gaseous NiF3, name: nickel trifluoride by CCSD(T)//ωB97X-D3(BJ) (remark: not checked against measurements; an electronic state is unsure; not a one-electron transition, so may not be a spectrum's first strong band) => first vertical ionization energy 14.20 eV
Al [Fm3̄m, cubic], aluminum vacancy (VAl) by DFT (r2SCAN) (remark: this method missed its lab check on diffusion in compounds, but not in pure metals) => energy of formation 0.73 eV
dissociation of adsorbed CH₂NH into adsorbed CHNH and H on Ni/Si-terminated NiSi(010) (b < a < c setting) by rev-vdW-DF2 (remark: this method missed its lab check) => forward barrier Ea,fwd, referenced to the adsorbed reactant 1.02 eV, transition-state energy relative to the gas-phase reactant -1.45 eV
iridium cluster (n = 2) on a bare alpha-phase Al₂O₃(0001) substrate, most stable configuration found, no reaction with the surface by HSE06+D3(BJ)//r2SCAN+rVV10 (remark: the same calculation in r2SCAN+rVV10 missed its lab check; the flat form isn't level) => binding energy per atom relative to isolated adatoms (positive = bound) 1.40 eV, energy required to detach a single atom from the cluster onto the bare surface as an isolated adatom 2.81 eV, Eb/n relative to isolated gas-phase atoms (positive = bound) 3.44 eV
Ca₂Pt₂Cd [Immm, orthorhombic], crystal structure from r²SCAN, cell edges a, b, c in order of increasing length by LAK => Fermi velocity averaged over the Fermi surface 7.73 ×10⁵ m/s
monoclinic HfO₂ [P2₁/c, monoclinic], magnesium–nitrogen defect pair (MgHf–NO), lowest-energy configuration for each charge state by DFT (r2SCAN) (remark: not checked against measurements) => relaxation volume in charge state 0 1.5 Å^3
wurtzite AlN [P63mc], O on N's site next to Si on Al's site, in its lowest form at each charge by DFT (r2SCAN) (remark: not checked against measurements) => lowest diagonal component of the elastic dipole tensor in its principal axes, for charge state -1 and a Fermi level at the valence band edge (positive if it swells the crystal) 0.4 eV, intermediate principal value of the force dipole tensor (elastic dipole, positive for dilation of the crystal) in the -1 charge state, EF at the valence band top 2.8 eV, largest principal elastic dipole component, q = -1, Fermi level referenced to and set at the VBM (positive sign for lattice dilation) 10.4 eV
(101)-oriented α-cristobalite SiO₂ with a starting surface fluorine density of 4.9 atoms/nm² and HF then adsorbed to 3.7 molecules/nm², 1.63 nm² supercell by HSE06//r2SCAN+rVV10 (remark: a rebuilt layer, which a real surface needn't reach) => vacuum-referenced VBM of the slab's upper half -10.23 eV, lowest empty level of the top half of the slab, measured from vacuum -2.24 eV
gas-phase Cu(CO)₂⁺ production via e⁻ + Cu(CO)₃ → Cu(CO)₂⁺ + CO + 2e⁻ by ωB97M-V//ωB97X-D3(BJ) (remark: not checked against measurements) => 0 K thermochemical threshold energy 6.64 eV
InGaZnO4 [P2/m], technetium incorporated on the gallium sublattice, cation-ordered structure, total magnetic moment 3 μB for q = +1 and 4 μB for q = 0 by hybrid DFT (HSE06) (remark: from an extrapolated curve; such values missed their lab check) => lattice relaxation energy in charge state 0, starting from the relaxed structure of charge state +1 1.28 eV, Huang–Rhys factor for lattice relaxation after the charge-state change +1 → 0, evaluated in charge state 0 36
Ti(C₆H₆) adsorbed on Si-terminated C54 TiSi₂(111) with 17.6 × 10¹⁴ atoms/cm² of predeposited Si, supercell area of 1.82 nm² by optB88-vdW//rev-vdW-DF2 (remark: the same calculation in rev-vdW-DF2 missed its lab check on clean surfaces; the surface itself rearranges; the layer rearranges into a lower form than its reference; an adsorbed state may be short-lived; the layer is metastable; the clean surface's cell may differ in width) => change in E_ads with respect to the pristine surface (positive = less strongly bound) -0.15 eV
Ti2AlC [P63/mmc], O migration by the interstitial mechanism, in the fastest direction, within the (001) plane, under 1 bar of O2, as if the solution stayed dilute and no compound formed by PBEsol + harmonic transition-state theory on rescaled r2SCAN geometries and vibrations (remark: not checked against measurements; one saddle of the network is mostly a move of host atoms, with an assumed prefactor; reaching this path from the most stable site may cost more; beyond the dilute limit, so only a formal value) => log10 permeability in atoms/(m·s) at 100 °C 52.9, log10 permeability in atoms/(m·s) at 400 °C 37.2, log10 permeability in atoms/(m·s) at 800 °C 30.1
amorphous 2:2:1 indium-gallium-zinc oxide, O atom (bonded to 2 In and 2 Zn; 3.04 Å from the defect) at interstitial H (charge +1; as a hydroxyl; nearest metals Zn at 2.4 Å, Zn at 2.6 Å, In at 2.7 Å, In at 2.7 Å and In at 2.8 Å) by DFT (r2SCAN) (remark: such values missed their lab check; a learned potential made the glass) => ¹⁷O NMR quadrupolar coupling parameter C_Q 2.27 MHz, asymmetry parameter of the nuclear quadrupole interaction 0.21
H-Si(110) with one Si-H bond on each topmost Si atom, recoil ejection of SiH from the surface, kick 25° from the outward normal at a random open azimuth to the group SiH as a whole, which has 3 Si-Si bonds to the surface and whose Si lies 1.22 Å below the highest atom, 1.25 nm² cell at 0 K by RPBE on r2SCAN geometries (remark: the same calculation in r2SCAN missed its lab check on differences between elements' cohesive energies) => rigid separation energy of neutral SiH from the surface (no atoms relaxed) 6.56 eV
the reaction SiH3OC(CH3)(CHC(CH3)(O))* → SiH2OC(CH3)(CHC(CH3)(O))* + H* on Mo(110) by RPBE//rev-vdW-DF2 (remark: not checked against measurements; a lower, chelated state may have been missed) => ΔE of reaction with adsorbates at infinite separation -0.27 eV
orthorhombic (Pca2_1) Hf₀.₅Zr₀.₅O₂(001) ferroelectric capacitor with Rh(110) electrodes at zero bias, monodomain ordered-alloy ferroelectric 8 cation layers thick, fcc Rh constrained to its in-plane lattice, abrupt interfaces, polarization with respect to Fm-3m fluorite by RPBE on r2SCAN+rVV10 geometries (remark: the same calculation in HSE06 missed its lab check) => n-type Schottky barrier with polarisation pointing away from the interface 2.14 eV, φBn at the interface where P points from the film into the electrode 2.25 eV, Schottky barrier for holes ΦBp (P away from the contact) 2.01 eV, depth of the valence-band maximum below the electrode Fermi level (P toward the interface) 1.90 eV